| Crystal | Case | Functional | Bader charge of the reacting Ti atom at the transition state [e] | Bader charge of the reacting H atom at the transition state [e] |
|---|---|---|---|---|
| hydroxylated (001) surface of anatase TiO2, bearing 4.7 terminal OH groups per square nanometre | reaction OH* + H2O2 → OOH* + H2O (surface group's replacement), in-plane supercell area 1.28 nm² | r2SCAN+rVV10 | 2.32 | 0.64 |